Mo2RuCo (P4/mmm)
functional: DFT-PBEsol
DOS near E_F (about ±0.2 eV): 0.889 states/eV per atom
average Fermi velocity: 4.989 10⁵ m/s
G_VRH: 125.8 GPa
Hill-averaged Young's modulus: 330.3 GPa
single-crystal elastic constant C11: 378.4 GPa
single-crystal elastic constant C12: 267.5 GPa

TaCu2Al (P4/mmm)
functional: r2SCAN+SOC
remark: doubtful
DOS near E_F (about ±0.2 eV): 0.448 states/eV per atom

CaCo2Sn2 (I4/mmm)
functional: DFT (LDA)
DOS near E_F (about ±0.2 eV): 0.662 states/eV per atom

trigonal TiReSTe₃ (P3m1)
functional: rVV10
DOS near E_F (about ±0.2 eV): 0.676 states/eV per atom